Computed values

DD-PBE0 on HSE06 geometries run on hafnium zirconate [Pc], complex formed by substitutional tungsten on the hafnium site and an interstitial hydrogen atom, polar orthorhombic phase, Hf and Zr in alternate (001) planes, charge 0, spin 1/2, about C1 symmetry, nucleus: Zr with 7 O at 2.04 to 2.26 Å, 3.49 Å from the atom with the most spin (remark: hardly checked against measurements for such a metal; the isotropic part is numerically unsure by about 3 MHz; the isotropic part lacks core polarization) finished: ⁹¹Zr isotropic hyperfine coupling constant = -9.46 MHz
DD-PBE0 on HSE06 geometries run on monoclinic zirconium oxide, substitutional cobalt on the zirconium site, charge +2, spin 5/2, about C1 symmetry, nucleus: Zr with 7 O at 2.02 to 2.28 Å, 3.93 Å from the atom with the most spin (remark: hardly checked against measurements for such a metal; a lower, rearranged state exists; the ground state is unsure; the isotropic part is numerically unsure by about 3 MHz; the isotropic part lacks core polarization) finished: ⁹¹Zr isotropic hyperfine coupling constant = 3.52 MHz
PBEsol on HSE06 geometries run on alpha-aluminium oxide [R-3c], complex formed by substitutional yttrium on the aluminum site and substitutional zirconium on the aluminum site, charge 0, spin 1/2, about C3 symmetry, nucleus: Zr with 6 O at 2.05 to 2.16 Å, part of the defect and with the most spin (remark: hardly checked against measurements for such a metal; much of the isotropic part may be the PAW potential's error; the isotropic part is numerically unsure by about 3 MHz; the orbital term is left out, and may be large; the isotropic part lacks core polarization) finished: ⁹¹Zr isotropic hyperfine coupling constant = 27.9 MHz